{"formula": "BaPdSbO6", "sg": "P312, no. 149", "case": "neutral hydrogen interstitial (H_i), 27-atom cell", "xc": "r2SCAN+rVV10", "density of states within about 0.4 eV of the Fermi level [states/eV per atom]": 0.543}
{"formula": "Hf3Zr3FeBi2", "sg": "P31m, no. 157", "case": "zirconium-site sodium (Na_Zr), 1 in 9", "xc": "r2SCAN+SOC", "density of states within about 0.4 eV of the Fermi level [states/eV per atom]": 0.716}